Calculated properties

| crystal | symmetry | system | method | remark | result |
|---|---|---|---|---|---|
| calcium rhodium arsenide (Ca2Rh2As) | P-1 | - | OFR2 | - | electronic density of states near the Fermi level (within about 0.4 eV) 0.372 states/eV per atom |
| Ge2Si2C | Cm | (010) surface plane, t_film = 5.4 Å | r2SCAN | - | average nearest-neighbor distance 2.037 Å; film thickness (nucleus to nucleus) 4.581 Å; minimum distance between any two atoms 1.778 Å |
| strontium lead tin oxide (Sr2PbSnO6) | P2_1/c | (010) surface plane, t_film = 8.8 Å | MACE-MPA-0+D3(BJ) (machine-learned potential) | - | surface energy σ 1.22 J m⁻² |
| GeAs2 | - | neutral Ge vacancy (site 2 of 2) in a sheet, 48-atom cell | PBEsol | doubtful | calculated widest band gap in the vicinity of the Fermi level 0.321 eV |
| Pd4La2As3Te | P-4m2 | - | HSE06 | - | electronic density of states near the Fermi level (within about 0.4 eV) 0.374 states/eV per atom |
| Pd-Ni-In compound PdNiIn4 | Fmmm | Mg substitutional on In, sublattice concentration 1/16 | r2SCAN+SOC | doubtful: it includes the strain energy of another functional's geometry | substitutional energy -0.25 eV |
| tantalum niobium carbide (Ta5NbC6) | P-3m1 | neutral antisite Ta on the Nb sublattice, periodic cell with 48 atoms | r2SCAN | - | electronic density of states near the Fermi level (within about 0.4 eV) 0.287 states/eV per atom |
| FeCo10Ni | Pmm2 | - | PBEsol | - | unit-cell edge length a 2.456 Å; b lattice parameter 11.98 Å; unit-cell parameter c 4.254 Å; ρ 9.336 g/cc; average nearest-neighbor distance 2.435 Å; mean Fe–neighbor distance (12 nearest neighbors) 2.465 Å |